With dielectric-dependent PBE0, we obtain for an a-P0.9Al0.1O2.4 gate dielectric on GaN (remark: a learned potential made the glass) a calculated band gap of the dielectric of 9.351 eV.